Computed values

DFT (r2SCAN) predicts that Rh$_{3}$Fe (P6$_{3}$/mmc) has a bulk modulus of 243 GPa.
DFT (r2SCAN) gives BaIn2Ge2 (P-3m1) a shear modulus of 27 GPa and a Young's modulus of 69 GPa.